DFT results

When a Zn atom (bonded to 4 O; 3.31 Å from the defect) at an O vacancy holding one H (charge -1; as H on metal; the missing O was bonded to 3 In; nearest metals In at 1.5 Å, In at 2.2 Å, Ga at 2.5 Å, In at 2.7 Å and In at 3.5 Å) in amorphous phase of In-Ga-Zn-O with 3:1:2 cation stoichiometry is calculated with HSE06 on r²SCAN geometries (remark: such values missed their lab check; a learned potential made the glass; it may ionize in a larger cell; metals trap two of the electrons, and in HSE06 such forms are almost never as stable as charge +1; includes a lasting rearrangement of the glass), the ⁶⁷Zn C_Q is -29.3 MHz.
We ran ωB97M-V//ωB97X-D3(BJ) on the gas-phase dissociative ionization e⁻ + Rh(acac)(chd) → Rh(chd)⁺ + acac + 2 e⁻ (acac: acetylacetonato, chd: 1,3-cyclohexadiene) (remark: not checked against measurements) and found that its thermochemical threshold at 0 K is 10.22 eV.
When a Cl atom (bonded to B; accepting 2 H bonds from N; one of 3 alike) of intact adsorbed BCl3 on AlN(0001) with three NH2 and one NH3 per four outermost Al atoms, one on each (surface coverage 1.00 nm⁻²) is calculated with r²SCAN ΔSCF on r²SCAN+rVV10 geometries (remark: its lab check passed, but had no case like this; the slab has an unscreened polarization field; the slab's own field lowers the top's lines by roughly 0.55 eV against the substrate's), the Cl 2p3/2 XPS binding energy referred to the vacuum level of the surface before adsorption and calibrated to a single measured peak is 202.99 eV.
When the reaction Ru(EtCp)(dmpd)* → Ru(EtCp)* + dmpd* on Ru(0001) precovered with 10.1 H per nm² (1.59 nm² cell, dmpd: 2,4-dimethylpentadienyl) is calculated with harmonic transition-state theory on rev-vdW-DF2 (remark: this method missed its lab check on clean surfaces' barriers; the search may have missed a lower arrangement of the layer; any barrier to entering the layer is left out; only an estimate, as no saddle converged; may be too fast, as any rise to the separated fragments isn't counted; further bonds break past the saddle), the log10 of the probability of reaction per impinging gas molecule at 300 °C, provided the layer does not block it is 0.0.